Computed values

[SCAN] CoPt2NiSi2 (space group R3m), at 3 GPa: DOS near E_F (about ±0.2 eV) = 0.585 states/eV per atom